Q: What does PBEsol give for B2 MoTa?
A: The formation energy is -0.19 eV/atom.

Q: What does PBE give for rhombohedral ordered Si0.1Ge0.9 in R3m, rhombohedral?
A: The formation energy is 0.01 eV/atom.

Q: What does r2SCAN+rVV10 give for monoclinic TiZr2Pb3O9 in Pm, monoclinic (remark: doubtful: it includes the strain energy of another functional's geometry)?
A: The formation energy is -2.74 eV/atom.

Task: estimate the LDA result for trigonal Al2NP in P3m1, trigonal.
Answer: formation energy -0.84 eV/atom